Calculated properties

Fr₂YInCl₆ (space group Fm-3m, No. 225) | r²SCAN+rVV10 | splitting of the top two valence bands: 2.24 eV